Zn4RuY2(110) surface in P4/nmm, top layer a half-occupied layer of YZn2, then Zn / r2SCAN / surface energy: 1.51 J/m2
ZnTeF6(11-20) surface in R-3, top layer 2 F, then F / r2SCAN / surface energy: 0.12 J/m2
Ni4Ti2HfSb4(101) surface in I-42m, top layer a half-occupied layer of Sb, then Ni / r2SCAN / surface energy: 1.62 J/m2
SnNi2Pr2(101) surface in Immm, top layer a half-occupied layer of Ni, then Pr / r2SCAN / surface energy: 1.15 J/m2
LiO8(11-20) surface in R-3m, top layer a half-occupied layer of O, then LiO4 / r2SCAN+rVV10 / surface energy: 0.34 J/m2
Sn2AuPtSr(100) surface in P4/nmm, top layer Sn2AuPtSr, then Sn2AuPtSr / r2SCAN / surface energy: 0.79 J/m2
Al3RuZr2(10-11) surface in P63/mmc, top layer a half-occupied layer of Ru, then 2 Al / r2SCAN / surface energy: 2.05 J/m2
scheelite-type thorium germanate(110) surface, top layer 2 O, then ThGe / r2SCAN / surface energy: 1.26 J/m2